tetragonal Mn4NiAl5 [P4/mmm] (-2% isotropic strain within the (100) plane) was studied in PET-OMat-S (machine-learned potential), where its volume equals 12.7 Å³/atom. Within vdW-DF2, rhombohedral HgZnSTe [R3m] is found to have a volume of 30.9 Å³/atom.